First-principles data

r2SCAN meta-GGA predicts that Re diffusion along the Σ11 (113)[1-10] symmetric tilt grain boundary in fcc Rh (remark: this method missed its lab check; not relaxed in its magnetic state) has an activation energy in the easiest direction minus the bulk value of -1.61 eV and an activation energy of the triple product sδD_gb minus that of bulk diffusion (easiest direction) of -1.62 eV.